collision-limit rate theory on PW6B95-D3(BJ)//ωB97X-D3(BJ) predicts that the protolytic cleavage of a ligand from RhCl(PF3)2 by (CH3)3CNH2 yielding Rh((CH3)3CNH)(PF3)2 and HCl in the gas phase (remark: the same calculation in ωB97M-V missed its lab check on rates; no saddle was found, and the real rate may be far lower; the pair may be trapped as a complex) has a log10 of an upper bound on the rate constant in cm³ molecule⁻¹ s⁻¹ (100 °C, high-pressure limit) of -20.8, a log10 of an upper bound on the rate constant in cm³ molecule⁻¹ s⁻¹ (200 °C, high-pressure limit) of -18.8, a log10 of an upper bound on the rate constant in cm³ molecule⁻¹ s⁻¹ (300 °C, high-pressure limit) of -17.5 and a log10 of an upper bound on the rate constant in cm³ molecule⁻¹ s⁻¹ (400 °C, high-pressure limit) of -16.5. collision theory for hard spheres 5 Å across predicts that the gas-phase formation of RhH(acac)(PH$_{2}$)(CO) from Rh(acac)(CO) and PH$_{3}$ via oxidative addition (acac: acetylacetonate) (remark: not checked against measurements; no saddle was found, and the real rate may be far lower; may be far slower at low pressure) has a log10 of an upper bound on the rate constant in cm³ molecule⁻¹ s⁻¹ (100 °C, high-pressure limit) of -9.4, a log10 of an upper bound on the rate constant in cm³ molecule⁻¹ s⁻¹ (200 °C, high-pressure limit) of -9.3, a log10 of an upper bound on the rate constant in cm³ molecule⁻¹ s⁻¹ (300 °C, high-pressure limit) of -9.3 and a log10 of an upper bound on the rate constant in cm³ molecule⁻¹ s⁻¹ (400 °C, high-pressure limit) of -9.3. collision-limit rate theory on PW6B95-D3(BJ)//ωB97X-D3(BJ) predicts that the gas-phase insertion ScCp2Cl + SiCl2 → Sc(SiCl3)Cp2 (remark: the same calculation in ωB97M-V missed its lab check on rates; no saddle was found, and the real rate may be far lower; may be far slower at low pressure; the bond is only partly broken in the product) has a log10 of an upper bound on the rate constant in cm³ molecule⁻¹ s⁻¹ (100 °C, high-pressure limit) of -9.6, a log10 of an upper bound on the rate constant in cm³ molecule⁻¹ s⁻¹ (200 °C, high-pressure limit) of -9.5, a log10 of an upper bound on the rate constant in cm³ molecule⁻¹ s⁻¹ (300 °C, high-pressure limit) of -9.5 and a log10 of an upper bound on the rate constant in cm³ molecule⁻¹ s⁻¹ (400 °C, high-pressure limit) of -9.4. collision-limit rate theory on CCSD(T)//ωB97X-D3(BJ) predicts that the gas-phase protolysis Ti(CH3O)3I + CH3OH → Ti(CH3O)4 + HI (remark: the same calculation in ωB97M-V missed its lab check on rates; no saddle was found, and the real rate may be far lower; a second search found a slower path, over a saddle) has a log10 of an upper bound on the rate constant in cm³ molecule⁻¹ s⁻¹ (100 °C, high-pressure limit) of -14.3, a log10 of an upper bound on the rate constant in cm³ molecule⁻¹ s⁻¹ (200 °C, high-pressure limit) of -13.4, a log10 of an upper bound on the rate constant in cm³ molecule⁻¹ s⁻¹ (300 °C, high-pressure limit) of -12.9 and a log10 of an upper bound on the rate constant in cm³ molecule⁻¹ s⁻¹ (400 °C, high-pressure limit) of -12.5. collision-limit rate theory on ωB97M-V//ωB97X-D3(BJ) predicts that the homogeneous gas reaction Ta(CH$_{3}$)$_{3}$Cl$_{2}$ + SiCl$_{3}$ → Ta(CH$_{3}$)$_{3}$Cl + SiCl$_{4}$ (abstraction route) (remark: not checked against measurements; no saddle was found, and the real rate may be far lower; a second search found a slower path, over a saddle; strong spin-orbit coupling is left out) has a log10 of an upper bound on the rate constant in cm³ molecule⁻¹ s⁻¹ (100 °C, high-pressure limit) of -9.6, a log10 of an upper bound on the rate constant in cm³ molecule⁻¹ s⁻¹ (200 °C, high-pressure limit) of -9.6, a log10 of an upper bound on the rate constant in cm³ molecule⁻¹ s⁻¹ (300 °C, high-pressure limit) of -9.5 and a log10 of an upper bound on the rate constant in cm³ molecule⁻¹ s⁻¹ (400 °C, high-pressure limit) of -9.5. collision-limit rate theory on PBE0-D3(BJ)//ωB97X-D3(BJ) gives the gas-phase insertion ScCp2Cl + SiF2 → Sc(SiClF2)Cp2 (remark: the same calculation in ωB97M-V missed its lab check on rates; no saddle was found, and the real rate may be far lower; may be far slower at low pressure; the bond is only partly broken in the product) a log10 of an upper bound on the rate constant in cm³ molecule⁻¹ s⁻¹ (100 °C, high-pressure limit) of -9.5, a log10 of an upper bound on the rate constant in cm³ molecule⁻¹ s⁻¹ (200 °C, high-pressure limit) of -9.5, a log10 of an upper bound on the rate constant in cm³ molecule⁻¹ s⁻¹ (300 °C, high-pressure limit) of -9.4 and a log10 of an upper bound on the rate constant in cm³ molecule⁻¹ s⁻¹ (400 °C, high-pressure limit) of -9.4.